{"compound": "BeHg₃S₄", "space_group": "#1", "method": "r2SCAN meta-GGA", "unit-cell parameter a [Å]": 3.937, "cell length b [Å]": 6.950, "lattice parameter c [Å]": 6.956}